## monoclinic W₄B₃ (C2/m)
r2SCAN results
formation energy: -0.2 eV/atom

## orthorhombic SnZrF₆ (Cmme)
r²SCAN+rVV10 results
electron mass (along a): 0.95 m_e
electron mass (along b): 5.9 m_e
electron mass (along c): 48 m_e